According to DFT (r2SCAN), an In atom (bonded to 5 O; 3.57 Å from the defect) at an O vacancy holding one H (charge +1; as H on metal; the missing O was bonded to 4 In; nearest metals In at 2.0 Å, In at 2.0 Å, In at 2.3 Å, In at 3.6 Å and In at 3.6 Å) in amorphous multicomponent oxide with In, Ga and Zn cations in a mole ratio of 5:1:3 (remark: not checked against measurements; a learned potential made the glass; without the cell's charged background, about 0.2 eV higher per unit of positive charge; with the core hole its sign may differ) has an initial-state ΔBE(In 1s) vs. the In mean in the defect-free film of 0.53 eV and an In 1s binding energy shift in the initial-state approximation, relative to the same atom without the defect of 0.19 eV.
According to DFT (r2SCAN), an In atom (bonded to 5 O and 1 H; to 5 O without the defect; 1.93 Å from the defect) at interstitial H (charge -1; as H on metal; nearest metals In at 1.8 Å, In at 1.9 Å, Ga at 2.9 Å, Ga at 3.0 Å and Ga at 3.1 Å) in amorphous multicomponent oxide with In, Ga and Zn cations in a mole ratio of 3:2:1 (remark: not checked against measurements; a learned potential made the glass; usually not the lowest form at this charge; includes a lasting rearrangement of the glass; without the cell's charged background, about 0.2 eV higher per unit of positive charge; with the core hole its sign may differ) has an initial-state ΔBE(In 1s) vs. the In mean in the defect-free film of 0.23 eV and an In 1s binding energy shift in the initial-state approximation, relative to the same atom without the defect of -0.18 eV.
According to DFT (r2SCAN), an In atom (with a share of the trapped electrons; neighbours O at 2.05, 2.21, 2.36 and 2.43 Å; nearest metal Ga at 2.70 Å; 1.79 Å from the defect) at an O vacancy holding one H (charge -1; as H on metal; the missing O was bonded to 3 In and 1 Ga; nearest metals In at 1.8 Å, Ga at 1.9 Å, In at 2.4 Å, In at 2.8 Å and In at 3.4 Å) in amorphous In-Ga-Zn oxide (In:Ga:Zn = 10:1:1) (remark: not checked against measurements; a learned potential made the glass; it may ionize in a larger cell; metals trap two of the electrons, and in HSE06 such forms are almost never as stable as charge +1; without the cell's charged background, about 0.2 eV higher per unit of positive charge; with the core hole its sign may differ) has an initial-state ΔBE(In 1s) vs. the In mean in the defect-free film of 0.16 eV and an In 1s binding energy shift in the initial-state approximation, relative to the same atom without the defect of 0.25 eV.
According to DFT (r2SCAN), an In atom (bonded to 6 O; 3.26 Å from the defect) at an O vacancy with one H 4.1 Å away (charge -1; as H on metal; the missing O was bonded to 1 In and 2 Ga; the metals nearest to the vacant site are In at 1.6 Å, In at 1.6 Å, In at 2.9 Å, In at 3.2 Å and Ga at 3.5 Å) in amorphous InGaO_x (In/Ga = 2/1) (remark: not checked against measurements; a learned potential made the glass; metals trap two of the electrons, and in HSE06 such forms are almost never as stable as charge +1; without the cell's charged background, about 0.2 eV higher per unit of positive charge; with the core hole its sign may differ) has an initial-state ΔBE(In 1s) vs. the In mean in the defect-free film of 0.05 eV and an In 1s binding energy shift in the initial-state approximation, relative to the same atom without the defect of -0.21 eV.
At the DFT (r2SCAN) level, an In atom (bonded to 6 O; 2.99 Å from the defect) at interstitial H (charge -1; as a hydroxyl; nearest metals Zn at 2.4 Å, In at 2.6 Å, In at 2.9 Å, In at 3.0 Å and In at 3.0 Å) in amorphous InZnO_x (In/Zn = 5/1) (remark: not checked against measurements; a learned potential made the glass; the structure isn't a minimum in HSE06; it may ionize in a larger cell; metals trap two of the electrons, and in HSE06 such forms are almost never as stable as charge +1; includes a lasting rearrangement of the glass; without the cell's charged background, about 0.2 eV higher per unit of positive charge; with the core hole its sign may differ) shows an initial-state ΔBE(In 1s) vs. the In mean in the defect-free film of -0.70 eV and an In 1s binding energy shift in the initial-state approximation, relative to the same atom without the defect of -0.21 eV.
At the DFT (r2SCAN) level, an In atom (neighbours O at 2.09, 2.15, 2.19, 2.19 and 2.30 Å; H at 1.83 Å; nearest metal Ga at 3.00 Å; 1.83 Å from the defect) at an O vacancy holding two H (charge 0; as two H on metals; the missing O was bonded to 1 In, 1 Ga and 2 Zn; nearest metals Zn at 1.9 Å, Zn at 2.0 Å, In at 2.2 Å, Ga at 2.3 Å and Ga at 3.6 Å) in amorphous multicomponent oxide with In, Ga and Zn cations in a mole ratio of 1:4:1 (remark: not checked against measurements; a learned potential made the glass; includes a lasting rearrangement of the glass; with the core hole its sign may differ) shows an initial-state ΔBE(In 1s) vs. the In mean in the defect-free film of 0.11 eV and an In 1s binding energy shift in the initial-state approximation, relative to the same atom without the defect of -0.19 eV.
According to DFT (r2SCAN), an In atom (with a share of the trapped electrons; neighbours O at 2.16, 2.17, 2.24, 2.26 and 2.57 Å; nearest metal In at 2.80 Å; 1.91 Å from the defect) at an O vacancy with one H 2.3 Å away (charge -1; as H on metal; the missing O was bonded to 3 In and 1 Ga; the metals nearest to the vacant site are In at 1.9 Å, In at 1.9 Å, Ga at 2.1 Å, In at 2.6 Å and Ga at 3.6 Å) in amorphous InGaZnO4 (remark: not checked against measurements; a learned potential made the glass; it may ionize in a larger cell; metals trap two of the electrons, and in HSE06 such forms are almost never as stable as charge +1; without the cell's charged background, about 0.2 eV higher per unit of positive charge; with the core hole its sign may differ) has an initial-state ΔBE(In 1s) vs. the In mean in the defect-free film of -0.02 eV and an In 1s binding energy shift in the initial-state approximation, relative to the same atom without the defect of 0.40 eV.
According to DFT (r2SCAN), an In atom (bonded to 6 O; 3.26 Å from the defect) at interstitial H (charge -1; as a hydroxyl; nearest metals Ga at 2.5 Å, Ga at 2.6 Å, In at 2.7 Å, In at 3.2 Å and Ga at 3.2 Å) in amorphous InGaO_x (In/Ga = 1/2) (remark: not checked against measurements; a learned potential made the glass; metals trap two of the electrons, and in HSE06 such forms are almost never as stable as charge +1; without the cell's charged background, about 0.2 eV higher per unit of positive charge; with the core hole its sign may differ) has an initial-state ΔBE(In 1s) vs. the In mean in the defect-free film of -0.69 eV and an In 1s binding energy shift in the initial-state approximation, relative to the same atom without the defect of 0.01 eV.
According to DFT (r2SCAN), an In atom (bonded to 4 O; 2.90 Å from the defect) at interstitial H (charge -1; as a hydroxyl; nearest metals Zn at 2.1 Å, Zn at 2.4 Å, In at 2.7 Å, In at 2.8 Å and In at 2.9 Å) in amorphous InZnO_x (In/Zn = 2/1) (remark: not checked against measurements; a learned potential made the glass; it may ionize in a larger cell; metals trap two of the electrons, and in HSE06 such forms are almost never as stable as charge +1; without the cell's charged background, about 0.2 eV higher per unit of positive charge; with the core hole its sign may differ) has an initial-state ΔBE(In 1s) vs. the In mean in the defect-free film of 0.39 eV and an In 1s binding energy shift in the initial-state approximation, relative to the same atom without the defect of 0.04 eV.
At the DFT (r2SCAN) level, an In atom (bonded to 6 O; 3.84 Å from the defect) at an O vacancy with one H 2.2 Å away (charge -1; as H on metal; the missing O was bonded to 2 In and 1 Zn; the metals nearest to the vacant site are Zn at 1.7 Å, In at 1.7 Å, In at 1.9 Å, Zn at 3.1 Å and Zn at 3.5 Å) in amorphous In-Zn oxide (In:Zn = 1:1) (remark: not checked against measurements; a learned potential made the glass; it may ionize in a larger cell; metals trap two of the electrons, and in HSE06 such forms are almost never as stable as charge +1; without the cell's charged background, about 0.2 eV higher per unit of positive charge; with the core hole its sign may differ) shows an initial-state ΔBE(In 1s) vs. the In mean in the defect-free film of -0.30 eV and an In 1s binding energy shift in the initial-state approximation, relative to the same atom without the defect of -0.10 eV.
According to DFT (r2SCAN), an In atom (bonded to 6 O; 2.84 Å from the defect) at interstitial H (charge -1; as H on metal; nearest metals In at 1.9 Å, In at 2.0 Å, In at 2.8 Å, In at 3.3 Å and In at 3.6 Å) in am-In2O3 (remark: not checked against measurements; a learned potential made the glass; usually not the lowest form at this charge; without the cell's charged background, about 0.2 eV higher per unit of positive charge; with the core hole its sign may differ) has an initial-state ΔBE(In 1s) vs. the In mean in the defect-free film of 0.14 eV and an In 1s binding energy shift in the initial-state approximation, relative to the same atom without the defect of 0.02 eV.
According to DFT (r2SCAN), an In atom (bonded to 5 O; 2.80 Å from the defect) at an O vacancy holding one H (charge +1; as H on metal; the missing O was bonded to 1 In and 2 Zn; nearest metals Zn at 1.9 Å, Zn at 1.9 Å, In at 2.8 Å, Ga at 3.2 Å and Ga at 3.4 Å) in amorphous multicomponent oxide with In, Ga and Zn cations in a mole ratio of 1:1:2 (remark: not checked against measurements; a learned potential made the glass; without the cell's charged background, about 0.2 eV higher per unit of positive charge; with the core hole its sign may differ) has an initial-state ΔBE(In 1s) vs. the In mean in the defect-free film of 0.36 eV and an In 1s binding energy shift in the initial-state approximation, relative to the same atom without the defect of 0.27 eV.
According to DFT (r2SCAN), an In atom (bonded to 7 O; to 6 O without the defect; 3.92 Å from the defect) at an O vacancy holding two H (charge +2; as one H on metal and a hydroxyl; the missing O was bonded to 1 In and 2 Ga; nearest metals Ga at 1.9 Å, Ga at 2.2 Å, In at 2.8 Å, In at 3.4 Å and In at 3.5 Å) in amorphous In-Ga-Zn oxide (In:Ga:Zn = 3:1:1) (remark: not checked against measurements; a learned potential made the glass; without the cell's charged background, about 0.2 eV higher per unit of positive charge; with the core hole its sign may differ) has an initial-state ΔBE(In 1s) vs. the In mean in the defect-free film of -0.01 eV and an In 1s binding energy shift in the initial-state approximation, relative to the same atom without the defect of 0.21 eV.
According to DFT (r2SCAN), an In atom (neighbours O at 2.07, 2.08, 2.17, 2.23 and 2.24 Å; nearest metal Zn at 3.08 Å; 3.94 Å from the defect) at an O vacancy (charge +2; the missing O was bonded to 3 In and 1 Zn; nearest metals In at 2.0 Å, Zn at 2.3 Å, In at 2.4 Å, In at 2.7 Å and In at 3.5 Å) in amorphous InZnO_x (In/Zn = 1/3) (remark: not checked against measurements; a learned potential made the glass; includes a lasting rearrangement of the glass; without the cell's charged background, about 0.2 eV higher per unit of positive charge; with the core hole its sign may differ) has an initial-state ΔBE(In 1s) vs. the In mean in the defect-free film of 0.00 eV and an In 1s binding energy shift in the initial-state approximation, relative to the same atom without the defect of 0.57 eV.
At the DFT (r2SCAN) level, an In atom (neighbours O at 2.16, 2.19, 2.20, 2.21, 2.23 and 2.34 Å; nearest metal Zn at 2.99 Å) in amorphous In-Ga-Zn oxide (In:Ga:Zn = 2:3:1) (defect-free, quenched sample 3) (remark: not checked against measurements; a learned potential made the glass) shows an initial-state ΔBE(In 1s) vs. the In mean in the defect-free film of 0.34 eV.
According to DFT (r2SCAN), an In atom (bonded to 4 O; to 5 O without the defect; 3.29 Å from the defect) at an O vacancy with one H 2.1 Å away (charge -1; as H on metal; the missing O was bonded to 3 In; the metals nearest to the vacant site are In at 1.8 Å, In at 2.1 Å, In at 2.5 Å, In at 3.7 Å and In at 3.7 Å) in amorphous multicomponent oxide with In, Ga and Zn cations in a mole ratio of 3:1:2 (remark: not checked against measurements; a learned potential made the glass; the structure isn't a minimum in HSE06; it may ionize in a larger cell; metals trap two of the electrons, and in HSE06 such forms are almost never as stable as charge +1; without the cell's charged background, about 0.2 eV higher per unit of positive charge; with the core hole its sign may differ) has an initial-state ΔBE(In 1s) vs. the In mean in the defect-free film of 0.17 eV and an In 1s binding energy shift in the initial-state approximation, relative to the same atom without the defect of 0.25 eV.
At the DFT (r2SCAN) level, an In atom (bonded to 6 O; 2.55 Å from the defect) at interstitial H (charge +1; as a hydroxyl; nearest metals Zn at 2.4 Å, In at 2.5 Å, In at 2.6 Å, In at 2.7 Å and In at 3.0 Å) in amorphous multicomponent oxide with In, Ga and Zn cations in a mole ratio of 5:1:6 (remark: not checked against measurements; a learned potential made the glass; the structure isn't a minimum in HSE06; without the cell's charged background, about 0.2 eV higher per unit of positive charge; with the core hole its sign may differ) shows an initial-state ΔBE(In 1s) vs. the In mean in the defect-free film of 0.02 eV and an In 1s binding energy shift in the initial-state approximation, relative to the same atom without the defect of 0.23 eV.
At the DFT (r2SCAN) level, an In atom (bonded to 5 O; 3.71 Å from the defect) at interstitial H (charge -1; as H on metal; nearest metals Zn at 1.7 Å, In at 1.9 Å, In at 3.1 Å, Zn at 3.2 Å and In at 3.2 Å) in amorphous multicomponent oxide with In, Ga and Zn cations in a mole ratio of 4:1:1 (remark: not checked against measurements; a learned potential made the glass; usually not the lowest form at this charge; without the cell's charged background, about 0.2 eV higher per unit of positive charge; with the core hole its sign may differ) shows an initial-state ΔBE(In 1s) vs. the In mean in the defect-free film of 0.44 eV and an In 1s binding energy shift in the initial-state approximation, relative to the same atom without the defect of -0.01 eV.
At the DFT (r2SCAN) level, an In atom (bonded to 6 O; 3.84 Å from the defect) at interstitial H (charge -1; as H on metal; nearest metals Zn at 1.6 Å, In at 2.2 Å, Zn at 2.4 Å, Zn at 3.1 Å and In at 3.3 Å) in amorphous In-Zn oxide (In:Zn = 1:2) (remark: not checked against measurements; a learned potential made the glass; usually not the lowest form at this charge; without the cell's charged background, about 0.2 eV higher per unit of positive charge; with the core hole its sign may differ) shows an initial-state ΔBE(In 1s) vs. the In mean in the defect-free film of -0.14 eV and an In 1s binding energy shift in the initial-state approximation, relative to the same atom without the defect of -0.03 eV.
According to DFT (r2SCAN), an In atom (bonded to 5 O; to 6 O without the defect; 2.47 Å from the defect) at an O vacancy holding two H (charge +2; as one H on metal and a hydroxyl; the missing O was bonded to 4 In; nearest metals In at 2.2 Å, In at 2.2 Å, In at 2.2 Å, In at 2.7 Å and In at 3.8 Å) in amorphous InGaO_x (In/Ga = 3/1) (remark: not checked against measurements; a learned potential made the glass; without the cell's charged background, about 0.2 eV higher per unit of positive charge; with the core hole its sign may differ) has an initial-state ΔBE(In 1s) vs. the In mean in the defect-free film of 0.30 eV and an In 1s binding energy shift in the initial-state approximation, relative to the same atom without the defect of 0.37 eV.
At the DFT (r2SCAN) level, an In atom (neighbours O at 2.18, 2.19, 2.22, 2.23 and 2.37 Å; H at 1.76 Å; nearest metal Ga at 3.11 Å; 1.76 Å from the defect) at interstitial H (charge -1; as H on metal; nearest metals In at 1.8 Å, Ga at 2.9 Å, Ga at 3.0 Å, Ga at 3.2 Å and Ga at 3.3 Å) in amorphous In-Ga oxide (In:Ga = 1:1) (remark: not checked against measurements; a learned potential made the glass; usually not the lowest form at this charge; without the cell's charged background, about 0.2 eV higher per unit of positive charge; with the core hole its sign may differ) shows an initial-state ΔBE(In 1s) vs. the In mean in the defect-free film of -0.51 eV and an In 1s binding energy shift in the initial-state approximation, relative to the same atom without the defect of -0.74 eV.
At the DFT (r2SCAN) level, an In atom (bonded to 5 O; 2.80 Å from the defect) at an O vacancy holding two H (charge 0; as two H on metals; the missing O was bonded to 4 In; nearest metals In at 2.2 Å, In at 2.3 Å, In at 2.4 Å, In at 2.8 Å and Zn at 3.0 Å) in amorphous multicomponent oxide with In, Ga and Zn cations in a mole ratio of 2:1:3 (remark: not checked against measurements; a learned potential made the glass; with the core hole its sign may differ) shows an initial-state ΔBE(In 1s) vs. the In mean in the defect-free film of 0.33 eV and an In 1s binding energy shift in the initial-state approximation, relative to the same atom without the defect of 0.45 eV.
At the DFT (r2SCAN) level, an In atom (bonded to 6 O; 2.67 Å from the defect) at interstitial H (charge +1; as a hydroxyl; nearest metals Ga at 2.5 Å, In at 2.7 Å, In at 3.0 Å, Zn at 3.0 Å and Ga at 3.1 Å) in amorphous multicomponent oxide with In, Ga and Zn cations in a mole ratio of 1:2:1 (remark: not checked against measurements; a learned potential made the glass; without the cell's charged background, about 0.2 eV higher per unit of positive charge; with the core hole its sign may differ) shows an initial-state ΔBE(In 1s) vs. the In mean in the defect-free film of -0.03 eV and an In 1s binding energy shift in the initial-state approximation, relative to the same atom without the defect of 0.40 eV.
According to DFT (r2SCAN), an In atom (with a share of the trapped electrons; neighbours O at 2.15, 2.25 and 2.48 Å; nearest metal Zn at 2.71 Å; 2.31 Å from the defect) at an O vacancy holding one H (charge -1; as H on metal; the missing O was bonded to 2 In and 2 Zn; nearest metals Zn at 1.8 Å, Zn at 2.0 Å, In at 2.3 Å, In at 2.7 Å and Zn at 3.4 Å) in amorphous InZnO_x (In/Zn = 1/5) (remark: not checked against measurements; a learned potential made the glass; it may ionize in a larger cell; metals trap two of the electrons, and in HSE06 such forms are almost never as stable as charge +1; without the cell's charged background, about 0.2 eV higher per unit of positive charge; with the core hole its sign may differ) has an initial-state ΔBE(In 1s) vs. the In mean in the defect-free film of 0.10 eV and an In 1s binding energy shift in the initial-state approximation, relative to the same atom without the defect of -0.28 eV.